Simulation summary

Lu-Ni-Ga compound Lu₄NiGa₁₂ (Im-3m), relaxed using the r2SCAN functional by r2SCAN + spin-orbit coupling -> average carrier speed at the Fermi level 6.75 ×10⁵ m/s
hcp Ru (11-22)[1-100] symmetric tilt grain boundary containing F, areal solute density 1/0.95 nm⁻² by RPBE (remark: only its sign in r2SCAN was checked against measurements) -> change in ideal work of separation per segregant atom, Rice-Wang thermodynamic model, segregant remaining at its as-fractured site (negative if embrittling) -3.89 eV
N on O's site in amorphous In-Ga-Zn oxide (In:Ga:Zn = 2:3:1), at an O site originally bonded to Ga at 1.86 Å, Zn at 2.05 Å, In at 2.10 Å, In at 2.30 Å by r2SCAN meta-GGA (remark: a learned potential made the glass; not checked against measurements, and a related check on crystals missed; the RPA puts such levels lower in energy; one site in one model) -> charge-state transition level (1+/1-) under the CBM 0.61 eV
5-layer stack of WSe2 in AbA BcB CaC BcB CbC stacking, anion positions in capital letters, lowest atomic plane first by HSE06-D3(BJ) on r2SCAN+rVV10 geometries (remark: not checked against measurements) -> electrostatic potential step Δφ across the slab (vacuum above minus below) -45.3 mV, P_2D (out of plane, positive upward) -0.401 pC/m
Ge (Fd-3m), Au interstitial at the (111) CTB, net charge +1, measured from its minimum-energy position in the bulk by r2SCAN (VASP) (remark: not checked against measurements; the reference site may not be converged) -> E_site at d = 0.0 Å from the fault center (next to 6 Ge, min. of 2 distinct values) -0.025 eV, site energy ΔE for 6-fold Ge coordination, 0.0 Å from the central plane of the planar defect (upper of 2 distinct values) 0.058 eV, site energy ΔE for 6-fold Ge coordination, 1.6 Å from the central plane of the planar defect -0.122 eV, E_site at d = 3.3 Å from the fault center (next to 6 Ge, min. of 2 distinct values) -0.036 eV, site energy ΔE for 6-fold Ge coordination, 3.3 Å from the central plane of the planar defect (upper of 2 distinct values) -0.030 eV, site energy ΔE for 6-fold Ge coordination, 4.9 Å from the central plane of the planar defect 0.023 eV
one Mo adatom on unsupported graphene with one missing C atom, under 2% biaxial tension by r2SCAN+rVV10 (remark: not checked against measurements; leaving the opening costs more) -> activation energy for penetration of the sheet from the site where it lands 3.71 eV
isolated slab with 6 metal-atom layers built from bulk ferroelectric Pca21 HfO₂ in the (010) orientation, polar axis ∥ c, double-sided NH₃ adsorption at 2 per 26 Å² per face by HSE06 on r2SCAN+rVV10 geometries (remark: not checked against measurements; sensitive to the arrangement of H; the k-mesh can miss a band edge) -> VBM depth below the mean vacuum level of the two faces 5.47 eV
the Ca adatom on Ca-terminated C15 Al2Ca(111), top atoms shifted to the lowest form found in the cut's own cell by DFT (PBEsol) (remark: the same calculation in r2SCAN missed its lab check on pure metals' adatoms; this form of the face wouldn't be stable in equilibrium) -> migration energy 0.22 eV, diffusion activation energy including the defect formation energy, for the stoichiometric crystal at 300 °C 1.38 eV
SiO₂(101) (α-cristobalite, 4.9 single silanols per nm² as prepared) after adsorption of HCl to a coverage of 0.6 per nm², reaction HCl(g) → HCl(surface, split or whole), surface area of 1.63 nm² per cell by HSE06//r2SCAN+rVV10 (remark: not checked against measurements) -> cumulative average reaction energy up to this coverage, starting from zero -0.36 eV
Cu-Al compound CuAl₂ (I4/mcm), unsupported 0.57-nm-thick nanosheet with (110) faces, made, 5 atomic layers, Al termination on both faces, as-cut d12 = 1.35 Å to the subsurface Al layer, ordered O overlayer on the top face, coverage 4.9 atoms nm⁻² by RPBE on rescaled r2SCAN geometries -> electronic density of states D(EF) per atom of the conducting material 0.252 states/(eV atom)
gas-phase reaction of MoF₆ with (CH₃)₂NNH₂ to form Mo(CH₃N(CH₃)NH)F₅ by proton transfer and HF elimination by PW6B95-D3(BJ)//ωB97X-D3(BJ) (remark: the same calculation in ωB97M-V missed its lab check on activation energies) -> activation enthalpy at 298 K relative to the separated reactants on the singlet surface 16.8 kJ/mol
In-Ga-Zn oxide (amorphous, 4:2:3 metal atomic ratio), O atom (bonded to 2 In, 1 Ga and 1 Zn; 3.99 Å from the defect) at an O vacancy holding one H (charge -1; as H on metal; the missing O was bonded to 2 In and 1 Zn; nearest metals In at 1.7 Å, In at 2.1 Å, Zn at 2.1 Å, In at 3.4 Å and In at 3.5 Å) by HSE06 on r2SCAN geometries (remark: such values missed their lab check; a learned potential made the glass; metals trap two of the electrons, and in HSE06 such forms are almost never as stable as charge +1; the sign means little, as η is near 1) -> ¹⁷O quadrupole coupling constant (C_Q) 1.88 MHz
Si(110) slab with a single H atom adsorbed on every top-layer atom, band of the bend of SiH bonded to three Si (10 modes per cell) at the reacting site before the step Si-H* + MoO2Cl2 → Si-MoO2Cl* + HCl, in-plane cell area of 1.3 nm² by rev-vdW-DF2 -> intensity-weighted band centre (harmonic) 604 cm⁻¹
the reaction Ru(C2H5)F4* → Ru(C2H4)F4* + H* on Al-terminated RuAl(100) by rev-vdW-DF2 (remark: this method missed its lab check) -> energy barrier for the surface reaction from the adsorbed initial state 2.15 eV
surface reaction cyclo[CH(SiH)CHCHCHCH]* → cyclo[CH(Si)CHCHCHCH]* + H* over the Si-terminated (110) plane of Mo₃Si by harmonic transition-state theory on r2SCAN+rVV10//rev-vdW-DF2 (remark: the same calculation in rev-vdW-DF2 missed its lab check on barriers) -> decadic logarithm of the forward rate coefficient in s⁻¹ at 200 °C 10.8, decadic logarithm of the forward rate coefficient in s⁻¹ at 300 °C 11.2, decadic logarithm of the forward rate coefficient in s⁻¹ at 400 °C 11.6
initially bare AlN(10-10), after replacing 4.3 N per nm² by 3 Br each, reaction N(surface) + 3/2 Br2(g) → 3 Br(surface) + 1/2 N2(g), surface area of 0.93 nm² per cell by rev-vdW-DF2//r2SCAN+rVV10 (remark: not checked against measurements; a rebuilt layer, which a real surface needn't reach) -> cumulative average reaction energy up to this coverage, starting from zero -3.45 eV
gaseous Cu(acac)(CNMe), name: (acetylacetonato)(methyl isocyanide)copper by binary-encounter-Bethe (BEB) theory on Hartree-Fock orbitals with an ωB97M-V threshold (remark: not checked against measurements; its ionization threshold is unsure; Hartree-Fock's electronic state may differ from DFT's) -> peak electron-impact total ionization cross section (TICS) 22.5 Å², position of the maximum in the electron ionisation cross-section 90 eV
heavily doped SiGe (F-43m) with 3.12% substitution of Si by Bi ([Bi] = 7.3×10²⁰ cm⁻³), chemically ordered alloy, periodic neutral impurities, r2SCAN lattice of the undoped host, spin-orbit coupling neglected by LAK on r2SCAN geometries (remark: not checked against measurements) -> penetration of the Fermi level into the rigid conduction band of the undoped host filled with as many electrons 0.226 eV, DOS(EF) of the pristine host under equivalent rigid-band electron doping 5.1e+21 per eV per cm³
In-Ga-Zn oxide (amorphous, 2:2:1 metal atomic ratio), In atom (bonded to 5 O; 3.19 Å from the defect) at interstitial H (charge -1; as a hydroxyl; nearest metals In at 2.5 Å, In at 2.7 Å, Ga at 2.8 Å, In at 2.8 Å and In at 2.9 Å) by r2SCAN meta-GGA (remark: not checked against measurements; a learned potential made the glass; metals trap two of the electrons, and in HSE06 such forms are almost never as stable as charge +1; without the cell's charged background, about 0.2 eV higher per unit of positive charge; with the core hole its sign may differ) -> initial-state In 1s core-level binding energy shift relative to the In average in the defect-free film -0.20 eV, initial-state In 1s core-level binding energy shift relative to the same atom in the defect-free structure -0.41 eV
aqueous reaction between B(OH)₂(OB(OH)₂) and H₃PO₄ that yields P(O)(OH)₂(OB(OH)₂) plus B(OH)₃, 1 M undissociated species in pure water, implicit solvent only by r2SCAN-D4/SMD//B3LYP-D4 (remark: checked against only a few measurements) -> ΔrG(25 °C) -0.6 kJ/mol
the reaction Mo(CH2CHCH2)Cp(CO)2* → MoCp(CO)2* + CH2CHCH2* on Mo(110) precovered with 11.4 H per nm², 1.75 nm² cell by harmonic transition-state theory on rev-vdW-DF2 (remark: this method missed its lab check on clean surfaces' barriers; an adsorbed state may be short-lived; the path may rise further; only an estimate, as no saddle converged; may be too fast, as any rise to the separated fragments isn't counted) -> decadic logarithm of the forward rate coefficient in s⁻¹ at 200 °C 11.2, decadic logarithm of the forward rate coefficient in s⁻¹ at 300 °C 11.6, decadic logarithm of the forward rate coefficient in s⁻¹ at 400 °C 11.9
gas-phase ion-pair formation e⁻ + W(O)Me → WMe⁺ + O⁻ + e⁻ by ωB97M-V//ωB97X-D3(BJ) (remark: not checked against measurements) -> thermochemical onset at 0 K 13.09 eV
w-AlN:Gd with Gd at 33.3% of cation sites, (0001) film, -1% biaxial strain, one Al₃₂Gd₁₆N₄₈ SQS by r2SCAN meta-GGA (remark: not checked against measurements) -> unit-cell dimension a 3.322 Å, c-axis length 5.299 Å
elementary step *BO → *B + *O on the Co/Si-terminated (100) surface of CoSi by r2SCAN+rVV10//rev-vdW-DF2 (remark: the same calculation in rev-vdW-DF2 missed its lab check; the energy of spin polarization is rev-vdW-DF2's; the slab's lower magnetic state isn't used) -> energy barrier for the surface reaction from the adsorbed initial state 1.67 eV
W-site Ru in amorphous W₃₆Si₁₄N₅₀, site average by r2SCAN meta-GGA (remark: a learned potential made the glass) -> Ru Bader charge 0.06 e, volume of the Bader basin of Ru 16.1 Å^3, Ru magmom 0.0 Bohr magnetons, nearest-neighbor distance of Ru 2.10 Å
4H-SiC, point defect N_C, 4H phase, 1×10²⁰ cm⁻³ defects on C h sites, charge state +1, without free-carrier scattering by PBEsol (partly with r2SCAN force constants) + T-matrix and Boltzmann transport (remark: the same calculation in r2SCAN missed its lab check on dopants that give free carriers; the defect's scattering is probably a little low) -> lattice thermal conductivity perpendicular to the c axis at 300 K 439 W/m·K, lattice contribution to the thermal conductivity in the c direction at 300 K 357 W/m·K
shorted FeCAP made of (111)-oriented Pca21 Hf₀.₅Zr₀.₅O₂ and Ru(0001) electrodes, 6 cation planes thick, ordered alloy, hcp Ru strained to fit the film, abrupt single-domain model, polarization counted from cubic fluorite, with 1 O removed for each outermost cation at its top interface, polarized away from the top interface, at the interface that the polarization points away from by r2SCAN+rVV10 (remark: not checked against measurements) -> area-normalised count of contacts from film oxygen to electrode ruthenium 2.2 per nm², minimum d(O–Ru) across the interface (film O, electrode Ru) 2.22 Å, interatomic distance averaged over O(film)···Ru(electrode) contacts 2.22 Å, area-normalised count of contacts from film hafnium to electrode ruthenium 17.7 per nm², minimum d(Hf–Ru) across the interface (film Hf, electrode Ru) 2.57 Å, interatomic distance averaged over Hf(film)···Ru(electrode) contacts 3.08 Å
clean Au(111) by r2SCAN on r2SCAN+rVV10 geometries (remark: the real surface's full reconstruction is left out) -> vacuum work function 5.2 eV
bare Cu(111), inhibitor layer of ethanol (bound by EtOH → C2H5O* + ½ H2), 1.48 nm² cell by rev-vdW-DF2//r2SCAN+rVV10 (remark: r2SCAN+rVV10 missed its lab check on layers' densities and losses) -> ΔE per molecule added, θ = 0 → 0.7 nm⁻² -0.32 eV, ΔE per molecule added, θ = 0.7 → 1.3 nm⁻² -0.30 eV, ΔE per molecule added, θ = 1.3 → 2 nm⁻² -0.30 eV, ΔE per molecule added, θ = 2 → 2.7 nm⁻² -0.21 eV, ΔE per molecule added, θ = 2.7 → 3.4 nm⁻² -0.18 eV, ΔE per molecule added, θ = 3.4 → 4 nm⁻² -0.22 eV
gas-phase reaction Ru(C2H5)Cp(CO)2 + Si(OH)(NH2)3 → Ru(OSi(NH2)3)Cp(CO)2 + C2H6, second reactant: a molecular model of a silanol on nitride; surface modeled: silicon nitride by ωB97X-D3(BJ) -> S(products) − S(reactants) at 298 K and 1 bar -33.7 J/(mol K), ZPE correction to ΔH_rxn -1.6 kJ/mol
O_i defect in an MIM stack, Pt(111)/a-HfO₂/Pt(111), 9.3 Å from the electrode's outer plane at interface 2, in the amorphous HfO₂, 9.9×10¹³ per cm² by HSE06 hybrid DFT (remark: one site in one model; the defect moves or rebonds away from this site; includes another atom's leaving its site; the charge is unsure; run without spin) -> charge state at the electrode Fermi level -2 e
gas-phase dissociative electron attachment e⁻ + SiH3(CH2tBu) → SiH3 + CH2tBu⁻ by B2GP-PLYP-D3(BJ)//ωB97X-D3(BJ) (remark: not checked against measurements) -> thermochemical onset at 0 K 3.53 eV